Formula, Space group, Functional, Formation energy [eV per atom]
FeMoO3, R3c, r2SCAN+U, -1.8
magnesium chromium oxide MgCrO₂, I4/mcm, r2SCAN+U, -2.3
AgHgF8, P-1, DFT (PBE), -0.9
LiI₇O₁₈, P3, r2SCAN+rVV10, -0.4